Computed values

Crystal, Space group, Case, Functional, Remark, Result
NaDySe2, R-3m, F_Se center, HSE06, 4f levels left out, transition level above valence band (+1/0) 2.58 eV; transition level below conduction band (+1/0) 0.04 eV
MgS, R3m, "S vacancy, site 3a at 0 0 0.31", r2SCAN with HSE06 band edges, -, unpaired electrons (charge +2) 0.00; unpaired electrons (charge +1) 1; unpaired electrons (charge 0) 0.00; unpaired electrons (charge -1) 1
hexagonal V2N, -, dilute O_N center, r2SCAN, with a chemical potential of -3.22 eV for the replaced atom, heat of solution from its element -4.05 eV
Cs2LiScCl6, R-3m, "Li_Sc center, lattice site 3a (0 0 0), growth environment most favourable for its incorporation", r2SCAN+rVV10 with HSE06 band edges, further charges may be stable, formation energy with Fermi level in mid gap 0.60 eV
cerussite (PbCO3), -, Bi_Pb center, r2SCAN with HSE06 band edges, further charges may be stable, emission width at 300 K (hole capture at charge 0) 0.78 eV
BaGe4O9, P321, "Al_Ge center, Wyckoff position 1a (0, 0, 0)", HSE06, "The perfect crystal gains by a distortion that a defect or a carrier set off in another calculation, so it is probably unstable at 0 K, and these numbers are for the undistorted form", emission width at 300 K (electron capture at charge 0) 0.75 eV
ordered Sr0.25Ca0.75Te, Cmmm, "La_Ca center, Wyckoff position 4f (0.25, 0.25, 0.5)", r2SCAN+rVV10 with HSE06 band edges, -, unpaired electrons (charge +1) 0.00; unpaired electrons (charge 0) 1
zinc-blende GaSb, -, "interstitial lithium (Li_i) diffusion, singly positive", RPA+ on r2SCAN's orbitals, -, migration barrier (in all three dimensions) 0.39 eV
BaGe2P2(101) slab, P42mc, "2 Ge termination above Ge and BaP2, from the bulk band edges", r2SCAN, -, electron affinity 3.56 eV
MnFe3(10-11) slab, P63/mmc, half a layer of Fe termination above MnFe, r2SCAN, -, work function 4.21 eV
BiAsO4, P21/c, H_i center, DD-RSH-CAM, -, transition level above valence band (+1/-1) 4.51 eV; transition level below conduction band (+1/-1) 1.30 eV
YRu2P2(001) slab, I4/mmm, Y termination above P, r2SCAN, -, work function 2.89 eV
Ta2N, P-31m, dilute Mo solute, r2SCAN, it replaces Ta, heat of solution at saturation 0.77 eV; change of volume -1.5 Å³ per solute atom
CuAu-I-type GaSb0.5As0.5, -, self-trapped hole, r2SCAN+rVV10, no self-trapped carrier was found, trapping energy 0.00 eV
U2Co2Al(110) slab, P4/mbm, half a layer of Co termination above U, r2SCAN, -, work function 3.24 eV
C34H18O20Sr5(001) slab, P-1, "2 H termination above half a layer of H, 2 C and 2 C", r2SCAN+rVV10, -, surface energy 0.11 J/m2
KCr5S8(91-1) slab, C2/m, "CrS3 (out of KCr5S8) termination above KCr4S5 (out of KCr5S8) and KCr5S8, from the bulk band edges", HSE06, -, ionization potential 5.82 eV
Y5BiTe5(001) slab, C2/m, YTe termination above YTe and YBi, r2SCAN+rVV10, -, work function 2.73 eV
K2NdP2S7, P21/c, "(10-2) surface, ending in K over S", r2SCAN+rVV10, -, surface energy 0.19 J/m2
RuSi0.109Ge0.891, P213, random alloy, r2SCAN, -, mixing energy 4.4 meV/atom; interaction parameter 0.090 eV per shared site; density 9.90 g/cm³; volume above Vegard's law 0.0 %
Zn2MoO4(TeO3), P21, "Al_Zn center, Wyckoff position 2a (0.02, 0, 0.26)", r2SCAN with HSE06 band edges, -, zero phonon line (hole capture at charge 0) 3.61 eV; relaxation energy (hole capture at charge 0) 1.02 eV; mean phonon energy (hole capture at charge 0) 78 meV; lower bound on the Huang Rhys factor (hole capture at charge 0) 13.1; classical barrier to nonradiative capture (hole capture at charge 0) 1.65 eV; emission peak if radiative (hole capture at charge 0) 2.59 eV
hexagonal ZrO(10-11) slab, -, O termination above Zr, r2SCAN, -, tensile surface stress averaged over directions 1.8 N/m
Tb5Tl3(110) slab, I4/mcm, half a layer of Tb termination above Tl, r2SCAN, -, work function 3.37 eV
Li3P7, P212121, "O on P's site, site 4a at 0.03 0.93 0.23", r2SCAN with HSE06 band edges, -, unpaired electrons (charge +1) 0.00; unpaired electrons (charge 0) 1; unpaired electrons (charge -1) 0.00